{"formula": "wurtzite Al₀.₇₅Sc₀.₂₅N carrying Ti on the cation sublattice at 8.33% site occupancy and C on the anion sublattice at 8.33% site occupancy", "case": "cell and ions relaxed to zero stress, single Al₃₂Sc₁₂Ti₄C₄N₄₄ SQS cell", "xc": "r²SCAN+rVV10", "Q_Bader(Al), mean [e]": 2.49, "Q_Bader(Ti), mean [e]": 1.94, "Q_Bader(Sc), mean [e]": 1.89, "Q_Bader(N), mean [e]": -2.27, "Q_Bader(C), mean [e]": -2.50}
{"formula": "cubic MgO (210) slab model (rock salt, Fm-3m, 16 cation layers, no substrate)", "case": "(2×1) surface cell of 39 Å², 2 H₂O adsorbed per side", "xc": "one-shot HSE06 on r²SCAN+rVV10 orbitals and geometries", "remark": "not checked against measurements; sensitive to the arrangement of H", "Δ(E_vac − E_VBM) relative to the bare film (bulk VBM, mean of the two faces) [eV]": -0.52}
{"formula": "N dangling bond (backed by two Si) with S in place of the N near the interface of Si4O5N2 on Si(001)", "case": "d_int = 4.5 Å (in a-Si₄O₅N₂, from interface #2)", "xc": "HSE06", "remark": "one site in one model", "total spin magnetization in charge state 0 [μB]": 0.00, "S–Si bond length, the shortest bond of the S atom, in charge state 0 [angstrom]": 2.119, "q_IAO(S), charge state 0 [e]": -0.44}
{"formula": "titanium substituting for tungsten next to one hydrogen adatom in free-standing monolayer 2H-WSe₂", "xc": "HSE06", "remark": "the same atoms are lower as another defect; a lower bound, as the guest's own compounds aren't counted; not checked against measurements", "neutral defect formation energy under W-rich conditions, with Ti referenced to hcp Ti and H to H₂ gas [eV]": -0.15, "neutral defect formation energy under Se-rich conditions, with Ti referenced to hcp Ti and H to H₂ gas [eV]": -2.10}
{"formula": "wurtzite AlN alloyed with B at 25% of the cation sites", "case": "cell and ions relaxed to zero stress, single Al₃₆B₁₂N₄₈ SQS cell", "xc": "PBEsol", "remark": "the same calculation in HSE06 missed its lab check", "computed band gap (counting any defect levels) [eV]": 3.78}
{"formula": "amorphous SiO₂ surface with an OH density of 4.1 nm⁻²", "case": "etch step (*O)2SiF2 + HF(g) → (*O)SiF3 + *OH (HF breaking the Si-O back bond; once the site has reacted with 1 HF), Si site with initial d(Si–F) = 1.57, 1.58 Å and d(Si–O) = 1.59, 1.61 Å, 1.45 nm² supercell", "xc": "RPBE//r²SCAN+rVV10", "remark": "not checked against measurements; one patch of a glass that a learned potential made; one site of one small amorphous model; the surface is metastable, as it has a lower form", "energy of adsorption before the reaction step (negative if bound) [eV]": -0.28, "reaction energy from the separated reactants to the product [eV]": -0.48}
{"formula": "Al-substituted m-phase Hf₀.₅Zr₀.₅O₂ (P21/c) with an Al cation fraction of 6.25% and a compensating O-vacancy fraction of 1.56%", "case": "+3% biaxial strain relative to the polar phase's (111) plane, lowest-energy orientation for this phase, one Hf₁₅Zr₁₅Al₂O₆₃ SQS cell", "xc": "PBEsol", "remark": "not checked against measurements", "orientationally averaged static dielectric constant, clamped cell": 22.3, "static permittivity normal to the film at fixed strain, with its long axis at about 55° to the film's normal, its twofold axis at about 55° to the film's normal and the normal within its obtuse angle": 19.8, "ε_∞ (mean)": 5.14, "minimum principal value of the static relative permittivity tensor at fixed strain": 17.6, "intermediate principal static dielectric constant (strain-clamped)": 21.5, "largest principal low-frequency dielectric constant, clamped (fixed strain)": 27.7}
{"formula": "OH-terminated amorphous HfO₂ (6.7 OH nm⁻²)", "case": "intact adsorbed 1,3-dimethylimidazol-2-ylidene, adsorption density 0.84 nm⁻²", "xc": "r²SCAN on r²SCAN+rVV10 geometries", "remark": "one small patch, and a learned potential made the glass", "E_vac(with adsorbate) − E_vac(without adsorbate) [eV]": -0.76}